Calculated properties

crystal & space group & system & method & remark & result \\
\hline
gas-phase reaction between HfI4 and atomic H yielding HfI3 and HI by abstraction & - & - & ωB97M-V//ωB97X-D3(BJ) & this method missed its lab check on transition metals' reaction enthalpies; strong spin-orbit coupling is left out & ΔrH(298 K) 45.6 kJ/mol; Gibbs free energy of the products relative to the reactants at 100 °C and 1 bar 22.0 kJ/mol; Gibbs free energy of the products relative to the reactants at 200 °C and 1 bar 15.4 kJ/mol; Gibbs free energy of the products relative to the reactants at 300 °C and 1 bar 9.0 kJ/mol; Gibbs free energy of the products relative to the reactants at 400 °C and 1 bar 2.7 kJ/mol \\
a-SiO2 with a surface OH coverage of 4.1 per nm² & - & reaction O-H* + HfCp(NMe2)3 → O-Hf(C5H5)(NMe2)2* + HNMe2 (HfCp(NMe2)3 = (cyclopentadienyl)tris(dimethylamido)hafnium) at a full inhibitor layer of HCOOH (bound by HCOOH + OH* → CHO2* + H2O; 4.1 per nm²), less one molecule per cell,, 1.45 nm² cell & ωB97M-V//r²SCAN+rVV10 & not checked against measurements; from a constrained structure, not a true saddle; one patch of a glass that a learned potential made; other bonds change too; the slab has a lower form & transition-state energy referenced to the reactants at infinite separation -1.87 eV; change in transition-state energy on inhibition, inhibited minus uninhibited, most favourable site on each surface -0.16 eV \\
GaCl3 on O-precovered Ir(111) (quarter monolayer, fcc hollows, 2×2 periodicity) & - & coverage 0.98 per nm², intact & r²SCAN+rVV10 & at best metastable, as a reacted form is lower in r2SCAN+rVV10 & closest bonding distance of adsorbate Cl to surface Ir 2.44 Å; closest bonding distance of adsorbate Ga to surface O 1.90 Å; largest Ga-Cl bond length change upon adsorption 0.199 Å \\
C diffusion in bulk hcp Ru & - & - & DFT-PBEsol & the same calculation in r2SCAN missed its lab check & Q = E_f + Em (E_f = 0 if no defect must form) 1.58 eV \\
an adlayer of NO on Si-terminated TiSi(210) (axes b < c < a) & - & 0.97 nm² cell & rev-vdW-DF2 & the surface itself rearranges; at best metastable in rev-vdW-DF2 & work function of the adsorbate-covered surface at 12.3 per nm² 6.66 eV; average net Bader charge on each adsorbate at 12.3 nm^-2 -1.52 e \\
indium gallium zinc oxide & P2/m & pair made of the F interstitial and an Al atom occupying a Ga lattice site, Ga and Zn ordered in rows, charge 0, spin 1/2, about C1 symmetry, nucleus: Ga with 5 O at 1.87 to 2.14 Å, 3.44 Å from the atom with the most spin & DD-PBE0 on HSE06 geometries & the isotropic part lacks core polarization & isotropic hyperfine parameter a(⁶⁹Ga) -32.6 MHz; ⁶⁹Ga anisotropic hyperfine parameter b (A∥ = a + 2b) 0.87 MHz \\
aqueous [Ni(OH)(H2O)5]⁺ & - & octahedral, triplet & B3LYP-D4/C-PCM with 12 explicit outer waters & - & ⟨r(Ni–OOH)⟩ 2.027 Å; average Ni–OH₂ bond length 2.129 Å; mean H-bond count with outer waters (solute as donor) 10.3; ⟨nHB⟩ accepted from outer-shell waters 6 \\
transition state for diffusion of H into the ferromagnetic Ni(111) surface & - & 2.1 H atoms/nm², between its most stable site on the surface and that up to 2.15 Å deep & rev-vdW-DF2 & - & H local-mode frequency, lower of two normal to the migration path, host frozen 1568 cm⁻¹; ν⊥(H) (higher of two modes perpendicular to the path, fixed host) 1577 cm⁻¹ \\
A15 triniobium aluminide & Pm-3n & r2SCAN structure & HSE06 + Boltzmann transport with a constant mean free path & the same calculation in r2SCAN missed its lab check; the lattice has imaginary phonons at 295 K in one or more functionals & weak-field ordinary Hall coefficient at 295 K -1.33 ×10⁻¹⁰ m³/C \\
thermal ALD of Mo3Si on Si-terminated Mo3Si(110) using MoI4, SiHCl3 and H2 in sequence & - & doses: 10 Pa for 2 s then 100 Pa for 10 s then 100 Pa for 10 s, with 5 s purges & a mean-field microkinetic model on RPBE//rev-vdW-DF2 (worse than guessing on published processes) & this model missed its lab check; growth from the precursor alone may be false; no growth of Mo3Si; that may be false, as this functional puts deposition too far uphill; not yet steady & net areal density of Mo atoms added per cycle at 100 °C 0.13 atoms/nm²; net areal density of Si atoms added per cycle at 100 °C 0.021 atoms/nm² \\
bare (110)-oriented molybdenum surface & - & O atom (bonded to C, and to Mo of the surface) of intact adsorbed Mo(CO)6, coverage 0.89 per nm² & PBEsol ΔSCF on r²SCAN+rVV10 geometries & its lab check passed, but had no case like this; partly dissociated, with a bond stretched by over 18% & EB(O 1s) (EF = 0, calibrated to one experimental line) 531.20 eV \\
AlF3 (amorphous) & - & reaction Al* + 3 F* + 3 HBr(g) → Al vacancy + AlBr3(g) + 3 HF(g) at a top Al atom (originally bonded to 5 F), 1.39 nm² cell & rev-vdW-DF2//r²SCAN+rVV10 & r2SCAN+rVV10 missed its lab check on which materials etch; one site of one small amorphous model & ΔE_rxn per atom removed (overall reaction) 4.42 eV \\
gas-phase dissociative electron attachment e⁻ + SiCl3(dmae) → SiCl2(dmae)⁻ (as loosely held pieces) + Cl & - & dmae: 2-dimethylaminoethoxo & r²SCAN-D4//ωB97X-D3(BJ) & not checked against measurements & thermochemical onset at 0 K 2.46 eV \\
F-terminated m-HfO2(-111) (18.3 F nm⁻²) & - & surface Hf atom (bonded to 3 O and 4 F, and to Cl of the adsorbate; 1.8 Å below the adsorbate-free surface's top heavy atom) beside intact adsorbed HfCl4, coverage 0.76 per nm² & PBEsol ΔSCF on r²SCAN+rVV10 geometries & its lab check passed, but had no case like this; the surface is metastable, as it has a lower form; partly dissociated, with a bond stretched by over 18%; its calibration, in a metal, may not carry over; a bond of the surface opens; less sure, as electrons probably drifted into a level that the hole pulls down; less sure for a transition metal in a compound & Hf 4f7/2 XPS binding energy referred to the vacuum level of the surface before adsorption and calibrated to a single measured peak 24.20 eV \\
gas-phase H + RuCl4 abstraction product complex before dissociation into RuCl3 and HCl & - & doublet & ωB97X-D3(BJ) & spin-contaminated & Ru–Cl distance (bond broken in the reaction) 2.47 Å; Mayer bond index of the Ru-Cl bond that the reaction cleaves 0.46; r_H–Cl (bond formed during the reaction) 1.30 Å; Mayer bond index of the H-Cl bond that the reaction creates 0.91 \\
AlN (wurtzite), Zn content 8.33% and Ti content 8.33% of cation sites & - & (0001) film at -3% biaxial strain, one quasi-random Al40Zn4Ti4N48 cell & DFT-PBEsol & the same calculation in r2SCAN+rVV10 missed its lab check & ε∞ (E ⊥ c) 5.08; extraordinary component of the high-frequency dielectric tensor, E ∥ c 5.60 \\
Si28B6P4O75 glass (a borophosphosilicate with Si, B and P in the atomic proportions 14:3:2) & - & one H2O molecule, at one cell's bottleneck, in a ring of 6 Si, 1 B, 1 P and 8 O atoms, centred 2.13 Å from the nearest atom of the undisturbed glass, closest contact H to O 1.77 Å & PBE0-D3(BJ) on r²SCAN+rVV10 geometries & not checked against measurements; the glass is a bond-switching model; a lower path may be missing & overall permeation barrier along the optimal minimum-energy path (MEP) through the glass, referenced to the isolated gas species 0.09 eV; diffusion activation energy ED (maximum along the most favourable pathway through the glass, measured from the most stable site) 1.00 eV \\
ceria (ceric oxide) & - & N interstitial & r²SCAN with HSE06 band edges & a lower state may be missing; a charge may not be stable; a further charge may be stable; the carriers may be the host's own & lowest value of q among the stable charge states -3 e \\
gaseous SeMe & - & name: methylselenium & PBE0-D3(BJ)//ωB97X-D3(BJ) & not checked against measurements & VIE 8.83 eV; AIE 8.81 eV; vertical electron affinity (VEA) 1.62 eV; electron affinity (adiabatic) 1.63 eV; vertical photodetachment energy of the anion 1.68 eV \\
pristine β-Si3N4(0001) & - & band of the C-H stretch of CH3 bonded to C (the highest in wavenumber of 3 such; one mode per cell) at the reacting site after the step Hf(NEtMe)4 → Hf(NEtMe)3* + NEtMe*, 1.5 nm² cell & rev-vdW-DF2 & such values missed their lab check in r2SCAN+rVV10; the product may have lower forms & harmonic normal-mode frequency 3023 cm⁻¹ \\
a-In–Ga–Zn–O with cation ratio In:Ga:Zn = 1:1:2 & - & Zn atom (bonded to 4 O; 3.29 Å from the defect) at an O vacancy holding two H (charge 0; as two H on metals; the missing O was bonded to 2 In and 2 Zn; nearest metals Zn at 2.1 Å, Zn at 2.2 Å, In at 2.2 Å, In at 2.5 Å and Zn at 3.5 Å) & LAK on r²SCAN geometries & such values missed their lab check; a learned potential made the glass; the sign means little, as η is near 1 & zinc-67 quadrupolar coupling C_Q -31.5 MHz \\
PtF4* dissociation to PtF3* + F* on Si-terminated PtSi(011) (cell axes ordered b < a < c) & - & - & RPBE//rev-vdW-DF2 & further bonds break past the saddle & barrier height from the adsorbed reactant to the transition state 0.16 eV \\
transition state for the gas-phase ligand-exchange reaction MoF6 + AlH(CH3)2 → MoHF5 + Al(CH3)2F & - & singlet path, step 1 of 2 & ωB97X-D3(BJ) & - & magnitude of the imaginary wavenumber 167 cm⁻¹; Hirshfeld charge of the first reactant fragment 0.18 e \\
3C-carborundum & F-43m & Ta atom occupying a C lattice site, charge +3, Ta relaxed off the site, like an interstitial beside a vacancy, no free-carrier scattering, 1e20 defects/cm³, 300 K, relaxation-time approximation & HSE06 (partly with r²SCAN force constants) + T-matrix and Boltzmann transport & the same calculation in r2SCAN missed its lab check on dopants that give free carriers; the defect's scattering is probably a little low; may not be converged in the phonon mesh & phonon frequency at 50% thermal conductivity accumulation 1.9 THz; phonon MFP at 50% thermal conductivity accumulation 1600 nm \\
magnesium-doped wurtzite ZnO, 50% of cation sites, column-ordered along the c direction & - & stress-free, Zn24Mg24O48 cell & hybrid DFT (HSE06) & not checked against measurements & static dielectric tensor component ε11 = ε22 at constant strain (3 ∥ c) 6.57; clamped static relative permittivity along the c axis 7.57 \\
amorphous In-Ga-Zn oxide (In:Ga:Zn = 1:1:4) & - & O atom (bonded to 1 In, 1 Ga and 1 Zn; 2.44 Å from the defect) at interstitial H (charge -1; as a hydroxyl; nearest metals Zn at 2.4 Å, Zn at 2.4 Å, Ga at 3.1 Å, In at 3.4 Å and Ga at 3.4 Å) & DFT (r2SCAN) & not checked against measurements; a learned potential made the glass; metals trap two of the electrons, and in HSE06 such forms are almost never as stable as charge +1; without the cell's charged background, about 0.2 eV higher per unit of positive charge; with the core hole its sign may differ & initial-state O 1s binding energy relative to the average for oxygen in the defect-free film -0.52 eV; change in the atom's initial-state O 1s binding energy on introducing the defect -0.08 eV \\
amorphous In-Ga-Zn oxide (In:Ga:Zn = 10:1:1) & - & O atom (neighbours In at 2.06 Å (which has 4 O), In at 2.20 Å (6 O), In at 2.20 Å (6 O), In at 2.42 Å (5 O); 2.83 Å from the defect) at an O vacancy (charge 0; the missing O was bonded to 2 In and 1 Ga; nearest metals Ga at 1.8 Å, In at 2.1 Å, In at 2.6 Å, In at 3.1 Å and In at 3.2 Å) & LAK ΔSCF on r²SCAN geometries & not checked against measurements; a learned potential made the glass; it may ionize in a larger cell & XPS chemical shift ΔEb of the O 1s level relative to its mean in the defect-free film 0.44 eV \\
self-trapped holes (peroxide, charge state +2) in amorphous Ga-Zn-O (Ga:Zn = 1:1) & - & charge +2, as a peroxide ion, with O bonded to Zn at 2.04 Å, Zn at 2.06 Å, Zn at 2.11 Å, and O bonded to Zn at 1.96 Å, Zn at 2.06 Å & DFT (r2SCAN) & a learned potential made the glass; the holes would rather be in the valence band & distance between the two bonded oxygen atoms 1.496 Å; wavenumber of the highest harmonic normal mode of the defect in a frozen host 838 cm⁻¹; average net Bader charge on that O -0.70 e \\
silicon nitride wet-etch step in which aqueous HF with acetic acid breaks the Si-N bond of the model cluster Si(OH)3-NH2 & - & 3 further explicit waters, etchant at 1 mol/L, its parts already together, associative path & ωB97M-V/SMD//B3LYP-D4 & this method missed its lab check; ωB97M-V's Si-N barriers are far below those from measured etch rates & ΔE‡_elec(gas) contribution to ΔG‡ (25 °C) 61.1 kJ/mol; contribution of implicit solvation to the free energy of activation at 25 °C -33.2 kJ/mol; zero-point component ΔE_ZPE of the Gibbs activation energy at 25 °C -12.0 kJ/mol; thermal enthalpy contribution to the Gibbs free energy of activation at 25 °C 2.1 kJ/mol; -TΔS term in the Gibbs free energy barrier at 25 °C -4.4 kJ/mol \\
a-In–Ga–Zn–O with cation ratio In:Ga:Zn = 3:2:1 & - & O atom (bonded to 3 In and 1 Zn; to 2 In and 1 Zn without the defect; 3.59 Å from the defect) at an O vacancy (charge +2; the missing O was bonded to 4 In; nearest metals In at 2.4 Å, In at 2.6 Å, In at 2.6 Å, In at 2.7 Å and Ga at 3.8 Å) & LAK on r²SCAN geometries & such values missed their lab check; a learned potential made the glass & NQCC C_Q for ¹⁷O 2.95 MHz \\
gaseous ReO3F & - & name: fluorotrioxorhenium & PBE0-D3(BJ)//ωB97X-D3(BJ) & not checked against measurements & VIE 12.46 eV; AIE 12.15 eV; vertical electron affinity (VEA) 1.16 eV; electron affinity (adiabatic) 1.80 eV; vertical photodetachment energy of the anion 2.86 eV \\
gaseous MoOFCl⁻ & - & doublet, anion of: chlorofluorooxomolybdenum & ωB97X-D3(BJ) & - & zero-point energy correction 0.152 eV \\